First-principles data

SiTe₂O₈ [P2₁] | HSE06 | calculated direct gap E_g^dir 3.26 eV
KNi₂CoO₆ [Cmcm], temperature: 300, mass of: Co, mass: 27.0 | Boltzmann equation in r2SCAN+U, with Co's mass set to 27 | Tr(κ_ph)/3 at T = 300 K from the phonon Boltzmann equation at the r2SCAN+U level, with one atomic species assigned a different mass 27.26 W/(m K) | phonon thermal conductivity κ_ph in the best heat-conducting direction at 300 K with the mass of one atomic species altered (Boltzmann transport, r2SCAN with a Hubbard U correction) 42.53 W/(m K) | minimum over directions of the lattice thermal conductivity κ_l at 300 K from r2SCAN+U Boltzmann transport with mass substitution on one element 2.04 W/(m K) | max/min anisotropy of κ_lat at 300 K from the r2SCAN+U phonon BTE with mass substitution on one element 20.88 | directionally averaged lattice thermal conductivity of the isotopically pure crystal at 300 K from the Boltzmann transport equation using r²SCAN+U, with an altered atomic mass for one element 29.18 W/(m K) | mean fractional linewidth ⟨Γ/ω⟩ at T = 300 K from the phonon BTE (r2SCAN+U, one element assigned a different mass) 0.66 %
PdTi3O7 [P21/m], (001) surface | r2SCAN | ionisation energy 6.2 eV
TiTa₂O₆ [P4₂/mnm] | r2SCAN+U | K_0 199 GPa
Cs₂RbAg₂GaS₄ [P2₁/c], temperature: 300 | r2SCAN+rVV10 | c-axis κ_lat at 300 K from first-principles Boltzmann transport (r²SCAN) 0.32 W/(m K)
ZnTa2O6 [P42/mnm], temperature: 300 | Boltzmann equation in the hybrid HSE06 | orientation-averaged phonon thermal conductivity at 300 K calculated with the HSE06 hybrid functional 4.3 W/(m K) | lattice thermal conductivity along the least conductive direction at 300 K (BTE, HSE06) 3.77 W/(m K) | κ_L,max/κ_L,min at 300 K (HSE06, BTE) 1.21 | HSE06-BTE average phonon linewidth normalized by frequency at 300 K 4.22 % | proportion of lattice thermal conductivity due to interband phonon tunnelling at 300 K (Boltzmann transport, HSE06) 16.01 %
rutile PtO₂ | r2SCAN | average volume per atom 11 Å³/atom
WO₃ [I-42d] | r2SCAN+U | density 5.71 g/cm3; vs measured: WO3 (monoclinic, P21/c): density = 7.2 g/cm³
Sr₂Ac₃N₃H₄ [I4/mmm] | r2SCAN, without spin-orbit coupling, over all directions | average electron effective mass 0.39 m₀
DyTaN2S [P3m1] | r2SCAN | ΔE_f -1.7 eV atom⁻¹
Li₂O [P4₂/mnm] | r2SCAN | density 1.77 g/cm3 | formation energy with respect to competing phases 73 meV/atom | cohesive energy of the solid 3.91 eV atom⁻¹; vs measured: Li2O (Fm-3m): density = 2010 kg/m³ (298 K, theoretical density), cohesive energy = 4.01 eV per atom (heats of formation)
Ac2O3 [Cmcm], (113) surface | r2SCAN | surface energy σ 0.8 J m-2
β-MgPd3 [Pm-3m] | r2SCAN | average volume per atom 15 Å³/atom
Ti₃Ge [Cmcm] | r2SCAN, from the Fermi surface | average Drude plasma frequency 1.79 eV
KYCd₂Te₄ [P-3m1] | HSE06 | calculated direct gap E_g^dir 1.97 eV
CsLaCd2Te2S2 [R-3m], (11-20) surface | r2SCAN+rVV10 | surface energy σ 0.5 J m-2
ScZr₃Ru₄ [Im-3m], spin-orbit: if heavy | r2SCAN | r2SCAN resistivity of a square wire of width 8 nm at 300 K, including any spin-orbit correction 23.3 micro-ohm cm
HgTl₃ [Pm-3m] | r2SCAN | average volume per atom 29 Å³/atom
Ca₂Sc₆S₉ [P-31m] | r2SCAN+rVV10 | ΔE_f -2.3 eV atom⁻¹
NaLi3Be2F8 [Pmma], (100) surface | r2SCAN | surface energy σ 0.5 J m-2
YSnSe₃ [Imm2] | r2SCAN | ΔE_f -1.2 eV atom⁻¹
Cs₆Rb₂Pd [Fm-3m] | r2SCAN+rVV10 | ΔE_f 0.0 eV atom⁻¹
Ge₄SiS₆ [Cc] | r2SCAN+rVV10 | total magnetic moment per atom 0.0 Bohr magnetons per atom
Na3BSe3 [P21/c], (001) surface | r2SCAN | ionisation energy 4.8 eV